First-principles data

## HgZnSeS (Cc), ε_[010] = +2.4%, uniaxial
GGA-PBEsol results
V/N: 23.8 A^3/atom

## YPt2Ga3 (P6/mmm)
GGA-PBEsol results
V/N: 17.2 A^3/atom